Simulation summary

With vdW-DF-cx+U, we obtain for monoclinic MgZnAl₈Hf₂N₁₂ (space group #8) (remark: doubtful: it includes the strain energy of another functional's geometry) a mixing enthalpy with respect to Cm MgAl₄HfN₆ and Cm ZnAl₄HfN₆ of 0.490 meV per atom.